First-principles data

## 15R-SiC, holes
r²SCAN + SOC results
Seebeck coefficient α for a doping density of 1e+18/cm³ at 600 K: 690 μV K⁻¹
Seebeck coefficient α for a doping density of 1e+19/cm³ at 600 K: 492 μV K⁻¹
Seebeck coefficient α for a doping density of 1e+21/cm³ at 600 K: 116 μV K⁻¹

## CaHfB₂O₆ (#148), holes
HSE06 + SOC results
Seebeck coefficient α for a doping density of 1e+18/cm³ at 600 K: 790 μV K⁻¹
Seebeck coefficient α for a doping density of 1e+19/cm³ at 600 K: 592 μV K⁻¹
Seebeck coefficient α for a doping density of 1e+20/cm³ at 600 K: 394 μV K⁻¹
Seebeck coefficient α for a doping density of 1e+21/cm³ at 600 K: 202 μV K⁻¹

## Mg₃PtO₈B₂ (#12), conduction electrons
HSE06 + SOC results
remark: The electrons are so heavy that they may hop rather than move in bands, which the calculation assumes
Seebeck coefficient α for a doping density of 1e+18/cm³ at 600 K: -833 μV K⁻¹
Seebeck coefficient α for a doping density of 1e+19/cm³ at 600 K: -634 μV K⁻¹
Seebeck coefficient α for a doping density of 1e+20/cm³ at 600 K: -436 μV K⁻¹
Seebeck coefficient α for a doping density of 1e+21/cm³ at 600 K: -236 μV K⁻¹

## CsCa(NO2)3 (R3), electrons
r²SCAN + SOC results
remark: The electrons are so heavy that they may hop rather than move in bands, which the calculation assumes
Seebeck coefficient α for a doping density of 1e+18/cm³ at 600 K: -826 μV K⁻¹
Seebeck coefficient α for a doping density of 1e+19/cm³ at 600 K: -628 μV K⁻¹
Seebeck coefficient α for a doping density of 1e+20/cm³ at 600 K: -430 μV K⁻¹
Seebeck coefficient α for a doping density of 1e+21/cm³ at 600 K: -232 μV K⁻¹

## BiSrBaSbO₆ (#146), conduction electrons
HSE06 + SOC results
Seebeck coefficient α for a doping density of 1e+18/cm³ at 600 K: -592 μV K⁻¹
Seebeck coefficient α for a doping density of 1e+19/cm³ at 600 K: -395 μV K⁻¹
Seebeck coefficient α for a doping density of 1e+20/cm³ at 600 K: -210 μV K⁻¹
Seebeck coefficient α for a doping density of 1e+21/cm³ at 600 K: -87 μV K⁻¹

## marcasite-type RuTe₂ (#58), conduction electrons
r²SCAN + SOC results
remark: The undoped crystal's own electrons and holes change the coefficient by 10 μV/K or more up to 10¹⁹ per cm³ at 600 K and up to 10¹⁹ at 900 K, and the second set's often at heavier doping and lower temperature too. Those values, of which some even have their sign reversed, hang on the gap, and on giving electrons and holes the same relaxation time. r2SCAN usually makes a gap too narrow. HSE06 gives these bands a gap of 0.97 eV
Seebeck coefficient α for a doping density of 1e+18/cm³ at 600 K: -188 μV K⁻¹
Seebeck coefficient α for a doping density of 1e+19/cm³ at 600 K: -444 μV K⁻¹
Seebeck coefficient α for a doping density of 1e+20/cm³ at 600 K: -272 μV K⁻¹
Seebeck coefficient α for a doping density of 1e+21/cm³ at 600 K: -133 μV K⁻¹

## AlPd₂Zr₂Sb (#122), holes
HSE06 + SOC results
Seebeck coefficient α for a doping density of 1e+18/cm³ at 600 K: 705 μV K⁻¹
Seebeck coefficient α for a doping density of 1e+19/cm³ at 600 K: 562 μV K⁻¹
Seebeck coefficient α for a doping density of 1e+20/cm³ at 600 K: 365 μV K⁻¹
Seebeck coefficient α for a doping density of 1e+21/cm³ at 600 K: 172 μV K⁻¹

## GaPd₅P (#123), conduction electrons
r²SCAN + SOC results
remark: The undoped crystal's own electrons and holes change the coefficient by 10 μV/K or more up to 10²¹ per cm³ at 300 K, up to 10²¹ at 600 K and up to 10²¹ at 900 K, and the second set's often at heavier doping and lower temperature too. Those values hang on the overlap, and on giving electrons and holes the same relaxation time. r2SCAN can close a real gap
Seebeck coefficient α for a doping density of 1e+18/cm³ at 600 K: -4 μV K⁻¹
Seebeck coefficient α for a doping density of 1e+19/cm³ at 600 K: -4 μV K⁻¹
Seebeck coefficient α for a doping density of 1e+20/cm³ at 600 K: -5 μV K⁻¹
Seebeck coefficient α for a doping density of 1e+21/cm³ at 600 K: -8 μV K⁻¹

## Mg₃Se₂S (#71), conduction electrons
r²SCAN + SOC results
Seebeck coefficient α for a doping density of 1e+18/cm³ at 600 K: -536 μV K⁻¹
Seebeck coefficient α for a doping density of 1e+19/cm³ at 600 K: -339 μV K⁻¹
Seebeck coefficient α for a doping density of 1e+20/cm³ at 600 K: -157 μV K⁻¹
Seebeck coefficient α for a doping density of 1e+21/cm³ at 600 K: -44 μV K⁻¹

## Bi₃O₃S (#148), holes
r²SCAN + SOC results
remark: The undoped crystal's own electrons and holes change the coefficient by 10 μV/K or more up to 10²¹ per cm³ at 300 K, up to 10²¹ at 600 K and up to 10²¹ at 900 K, and the second set's often at heavier doping and lower temperature too. Those values hang on the overlap, and on giving electrons and holes the same relaxation time. r2SCAN can close a real gap. HSE06 gives these bands no gap
Seebeck coefficient α for a doping density of 1e+18/cm³ at 600 K: 4 μV K⁻¹
Seebeck coefficient α for a doping density of 1e+19/cm³ at 600 K: 4 μV K⁻¹
Seebeck coefficient α for a doping density of 1e+20/cm³ at 600 K: 5 μV K⁻¹
Seebeck coefficient α for a doping density of 1e+21/cm³ at 600 K: 14 μV K⁻¹

## ZnMgTe₂ (#31), conduction electrons
r²SCAN + SOC results
Seebeck coefficient α for a doping density of 1e+18/cm³ at 600 K: -490 μV K⁻¹
Seebeck coefficient α for a doping density of 1e+19/cm³ at 600 K: -298 μV K⁻¹
Seebeck coefficient α for a doping density of 1e+20/cm³ at 600 K: -143 μV K⁻¹
Seebeck coefficient α for a doping density of 1e+21/cm³ at 600 K: -76 μV K⁻¹

## Sc₄Au₃LaO₁₂ (#204), conduction electrons
HSE06 + SOC results
Seebeck coefficient α for a doping density of 1e+18/cm³ at 600 K: -735 μV K⁻¹
Seebeck coefficient α for a doping density of 1e+19/cm³ at 600 K: -537 μV K⁻¹
Seebeck coefficient α for a doping density of 1e+20/cm³ at 600 K: -341 μV K⁻¹
Seebeck coefficient α for a doping density of 1e+21/cm³ at 600 K: -160 μV K⁻¹

## CaWO4 (I41/a), electrons
r²SCAN + SOC results
Seebeck coefficient α for a doping density of 1e+18/cm³ at 600 K: -777 μV K⁻¹
Seebeck coefficient α for a doping density of 1e+19/cm³ at 600 K: -578 μV K⁻¹
Seebeck coefficient α for a doping density of 1e+20/cm³ at 600 K: -381 μV K⁻¹
Seebeck coefficient α for a doping density of 1e+21/cm³ at 600 K: -194 μV K⁻¹

## TlBF₄ (#62), conduction electrons
HSE06 + SOC results
Seebeck coefficient α for a doping density of 1e+18/cm³ at 600 K: -642 μV K⁻¹
Seebeck coefficient α for a doping density of 1e+19/cm³ at 600 K: -444 μV K⁻¹
Seebeck coefficient α for a doping density of 1e+20/cm³ at 600 K: -252 μV K⁻¹
Seebeck coefficient α for a doping density of 1e+21/cm³ at 600 K: -96 μV K⁻¹

## TiP2O7 (Pa-3), holes
r²SCAN + SOC results
remark: The holes are so heavy that they may hop rather than move in bands, which the calculation assumes
Seebeck coefficient α for a doping density of 1e+18/cm³ at 600 K: 836 μV K⁻¹
Seebeck coefficient α for a doping density of 1e+19/cm³ at 600 K: 638 μV K⁻¹
Seebeck coefficient α for a doping density of 1e+20/cm³ at 600 K: 440 μV K⁻¹
Seebeck coefficient α for a doping density of 1e+21/cm³ at 600 K: 240 μV K⁻¹

## In₂(C₂O₄)(SeO₃)₂·4H₂O (#2), holes
HSE06 + SOC results
Seebeck coefficient α for a doping density of 1e+18/cm³ at 600 K: 710 μV K⁻¹
Seebeck coefficient α for a doping density of 1e+19/cm³ at 600 K: 512 μV K⁻¹
Seebeck coefficient α for a doping density of 1e+20/cm³ at 600 K: 314 μV K⁻¹
Seebeck coefficient α for a doping density of 1e+21/cm³ at 600 K: 123 μV K⁻¹